Simulation summary

- β-Si3N4(0001) termination carrying 6.0 NH2 + 6.0 NH per nm², surface N atom (bonded to H and Si, and to Hf of the adsorbate; accepting an H bond from N; 0.1 Å above the adsorbate-free surface's top heavy atom) beside the adsorbed product of the step N-Hf(NEtMe)3* + NH3 → N-Hf(NH2)(NEtMe)2* + HNEtMe (earlier: Hf(NEtMe)4 binds at N-H and loses NEtMe as HNEtMe), coverage 0.67 per nm²: PBEsol ΔSCF on r²SCAN+rVV10 geometries (remark: its lab check passed, but had no case like this; the product may have lower forms) core-level N 1s binding energy (from the vacuum level of the adsorbate-free surface, calibrated to one measured line) 400.42 eV, core-level N 1s binding-energy shift (relative to the substrate's own line) -0.13 eV
- a-SiO2 with OH coverage of 4.1 nm⁻², N atom (in C6H14NSi; bonded to 2 C and Si; accepting an H bond from O) of the adsorbed product of the step O-H* + SiMe3(NC4H8) → O-SiMe2(NC4H8)* + CH4, coverage 0.69 per nm²: PBEsol ΔSCF on r²SCAN+rVV10 geometries (remark: its lab check passed, but had no case like this; one small patch, and a learned potential made the glass; the surface is metastable, as it has a lower form; the product may have lower forms) core-level N 1s binding energy (from the vacuum level of the adsorbate-free surface, calibrated to one measured line) 404.34 eV